Sr₂AgMoO₆ [P2₁/c, #14] was studied in HSE06, where its sizes of the largest moments within atomic spheres (Ag) equals 0.47 μB and its sizes of the largest moments within atomic spheres (O) equals 0.11 μB.
CuMoF₆ [P-1, #2] was studied in r2SCAN+U, where its bulk over shear modulus equals 1.43, its longitudinal sound speed equals 3.66 km/s, its transverse sound speed equals 2.20 km/s, its mean sound speed equals 2.43 km/s, its Debye temperature equals 309 K and its minimum lattice thermal conductivity equals 0.82 W/(m K).